When orthorhombic Cd3PbSSe3 in Pmm2 is calculated with PET-OMat-S (machine-learned potential), the ΔE_f is -0.54 eV atom⁻¹.

We ran RPA@r²SCAN on cubic InLiPdRu in F-43m and found that its ΔE_f is -0.14 eV atom⁻¹.

As measured, Zr2Si (I4/mcm) has a formation enthalpy of -50 kcal/mol (CuAl2 type, 298 K). We ran mBEEF on Zr2Si in I4/mcm and found that its ΔE_f is -0.78 eV atom⁻¹.

We ran DFT (PBEsol) on monoclinic MgO12Si4Zn3 in C2 and found that its ΔE_f is -2.42 eV atom⁻¹.

When MgPd2Zn in Cmmm is calculated with WC (remark: doubtful: it includes the strain energy of another functional's geometry), the ΔE_f is -0.65 eV atom⁻¹.

When CaYNi2 in P4/mmm is calculated with r²SCAN+rVV10, the ΔE_f is -0.13 eV atom⁻¹.

We ran OFR2 on trigonal PdTe4Ti in P-3m1 and found that its ΔE_f is -0.54 eV atom⁻¹.

We ran hybrid DFT (HSE06) on monoclinic BrCa4ISTe in P2/m and found that its ΔE_f is -1.60 eV atom⁻¹.

We ran optPBE-vdW on monoclinic BrGa2ITe2 in Cm and found that its ΔE_f is -0.62 eV atom⁻¹.

When orthorhombic Bi2O5Sn in Cmc2_1 is calculated with DFT-LDA, the ΔE_f is -1.39 eV atom⁻¹.

When triclinic AsFS3Se2 in P1 is calculated with r²SCAN+D3(BJ), the ΔE_f is -0.40 eV atom⁻¹.

We ran DFT-LDA on orthorhombic Ca3F2Sn in Cmcm and found that its ΔE_f is -2.43 eV atom⁻¹.

When VSn2S2Se4 in P3m1 is calculated with hybrid DFT (HSE06) (remark: doubtful: it includes the strain energy of another functional's geometry), the ΔE_f is -0.49 eV atom⁻¹.

When YAlOSe2 in P4/nmm is calculated with TPSS (remark: doubtful: it includes the strain energy of another functional's geometry), the ΔE_f is -2.01 eV atom⁻¹.

When Na4Br3F in Pm-3m is calculated with PBEsol+D3(BJ), the ΔE_f is -1.93 eV atom⁻¹.

When monoclinic BrCl3NaRbTl2 in Pm is calculated with LAK (remark: doubtful: it includes the strain energy of another functional's geometry), the ΔE_f is -1.72 eV atom⁻¹.

When Cd2Hg2ZnS5 in R3m is calculated with hybrid DFT (HSE06), the ΔE_f is -0.59 eV atom⁻¹.

When rhombohedral Ba2I6NaTl in R3 is calculated with r²SCAN+D4, the ΔE_f is -1.85 eV atom⁻¹.

We ran DFT (r2SCAN) on tetragonal CsH4KRb2 in P4/mmm and found that its ΔE_f is -0.25 eV atom⁻¹.

When tetragonal AgAu2CoIn2 in P-4m2 is calculated with DFT (PBEsol) (remark: not the ground state), the ΔE_f is 0.14 eV atom⁻¹.

We ran SevenNet-l3i5 (machine-learned potential) on hexagonal AsLaRh in P6_3/mmc and found that its ΔE_f is -1.17 eV atom⁻¹.

When rhombohedral BiI6InK2 in R-3 is calculated with optB88-vdW (remark: doubtful: it includes the strain energy of another functional's geometry), the ΔE_f is -1.19 eV atom⁻¹.

When orthorhombic Ca2InN4P in Pmn2_1 is calculated with PBEsol+D3(BJ) (remark: doubtful: it includes the strain energy of another functional's geometry), the ΔE_f is -0.92 eV atom⁻¹.

We ran hybrid DFT (HSE06) on Ga4PAs3 in P3m1 (remark: doubtful: it includes the strain energy of another functional's geometry) and found that its ΔE_f is -0.46 eV atom⁻¹.

When monoclinic CsRbS4SnTh in P2/m is calculated with MACE-MPA-0 (machine-learned potential), the ΔE_f is -1.37 eV atom⁻¹.

We ran DFT (PBEsol) on tetragonal Au2CoO2S2Sr2 in I4/mmm and found that its ΔE_f is -1.23 eV atom⁻¹.

We ran rVV10 on Na2AcYTe2S2 in P2/m (remark: doubtful: it includes the strain energy of another functional's geometry) and found that its ΔE_f is -1.57 eV atom⁻¹.

We ran SCAN on orthorhombic FrH2Pt in Cmcm (remark: doubtful: it includes the strain energy of another functional's geometry) and found that its ΔE_f is -0.36 eV atom⁻¹.

We ran r²SCAN+D3(BJ) on monoclinic AsCa2Mg2P3Sr2 in Cm and found that its ΔE_f is -1.30 eV atom⁻¹.

We ran DFT (r2SCAN) on trigonal NZr2 in P-3m1 and found that its ΔE_f is -1.35 eV atom⁻¹.

We ran MACE-MPA-0 (machine-learned potential) on cubic CoReRhSi in F-43m and found that its ΔE_f is 0.15 eV atom⁻¹.

When tetragonal CsIO4 in I4_1/amd is calculated with hybrid DFT (HSE06), the ΔE_f is -0.63 eV atom⁻¹.